First-principles data

According to r2SCAN, La2Pt5Si [Imm2] has a formation enthalpy of -1.10 eV/atom. According to r2SCAN, Nb2RuAu [P4/mmm] has a DOS at EF of 0.91 per eV per atom. At the r2SCAN level, KCeVO5 [C2/c] shows a hole effective mass along [001] of 0.68 m_0 and an effective mass of holes in the b direction of 28 m_0. According to r2SCAN, FeNi14Zn [Amm2] has a shortest Ni–Ni distance of 2.46 angstrom, a Fe–Ni nearest-neighbor distance of 2.47 angstrom and a Ni–Zn nearest-neighbor distance of 2.47 angstrom. According to r2SCAN, CaCoIr [Imma] has a shear modulus μ of 53.5 GPa, a Young's modulus E of 140 GPa, a Poisson's ratio (μ) of 0.31, a crystallographic density Dx of 9.54 g/cc, a K of 120 GPa and an A^U of 0.23. According to r2SCAN, Ag3Au3Al2 [P-62m] has a C_abs/V of a small sphere in water (400–700 nm) of 15 μm²/μm³ and a C_abs/V of a small sphere in water (700–1350 nm) of 4.1 μm²/μm³. According to r2SCAN, YHfRh [Pnma] has an Y 4d electron count per atom (filled states) of 2.0, a centroid of the occupied Y 4d PDOS (EF = 0) of -1.95 eV, a Hf 5d electron count per atom (filled states) of 2.9, a centroid of the occupied Hf 5d PDOS (EF = 0) of -2.06 eV, a Rh 4d electron count per atom (filled states) of 8.3 and a centroid of the occupied Rh 4d PDOS (EF = 0) of -2.96 eV. According to r²SCAN+U+rVV10, Co5MnO12 [C2/m] has an elastic stiffness C11 of 361 GPa, an elastic stiffness C12 of 106 GPa, an elastic stiffness C13 of 22.6 GPa, an elastic stiffness C22 of 315 GPa, an elastic stiffness C23 of 19.3 GPa and an elastic stiffness C33 of 49.0 GPa. At the r²SCAN+rVV10 level, Ba2AuSb [Fm-3m] shows a band gap pressure coefficient of -18.3 meV/GPa, a computed volume deformation potential of the band gap aV of 0.67 eV, a computed direct band gap deformation potential ∂Eg,dir/∂ln V of 0.65 eV and a K of 36.9 GPa. According to r2SCAN, MnPt8 [I4/mmm] has a volume of 15.1 A^3/atom. At the r2SCAN level, SrCuAs [P63/mmc] shows an effective mass of conduction electrons within the a–b plane of 0.51 m_0 and an electron effective mass along c of 2.8 m_0. According to r2SCAN, Y2AgS [Cmcm] has a computed Eg of 0.00 eV.